DFT results

| Crystal | System | Theory | Remark | Screening part of the Hf 4f XPS chemical shift, measured from the mean line position within the orthorhombic Hf0.5Zr0.5O2 with the defect absent [eV] |
|---|---|---|---|---|
| orthorhombic Hf0.5Zr0.5O2(100) film on an amorphous SiO2 substrate | Hf atom (bonded to 6 O at 2.08 to 2.19 Å; 2.2 Å from the defect's centre; 3.5 Å into the orthorhombic Hf0.5Zr0.5O2 from the interface) at an O vacancy (charge +1; spin moment 1 μB; 4.5 Å into the orthorhombic Hf0.5Zr0.5O2 from the interface) in a stack | PBEsol ΔSCF on HSE06 geometries | atoms' shifts narrowly missed their lab check; one small model of the interface; the alloy is an ordered stand-in; includes a move of the unpaired electrons, which photoemission may not show; the frozen core made Hf's shifts 21% too large in test molecules | -0.30 |